Simulation summary

cuprite Cu2O, complex of interstitial hydrogen and a copper vacancy (H_{i}–V_{Cu}), charge 0 / r2SCAN (remark: such values missed their lab check, which had only other elements) / Cu 2p core-electron binding energy shift ΔCEBE referenced to defect-free bulk (initial-state model, mean of 3 atoms at a distance of 2.6 Å from the defect centre) 0.03 eV / Cu 2p core-electron binding energy shift ΔCEBE referenced to defect-free bulk (initial-state model, mean of 3 atoms at a distance of 2.8 Å from the defect centre) -0.07 eV / Cu 2p core-electron binding energy shift ΔCEBE referenced to defect-free bulk (initial-state model, mean of 6 atoms at a distance of 3.1 Å from the defect centre) -0.02 eV / Cu 2p core-electron binding energy shift ΔCEBE referenced to defect-free bulk (initial-state model, mean of 3 atoms at a distance of 4.1 Å from the defect centre) 0.08 eV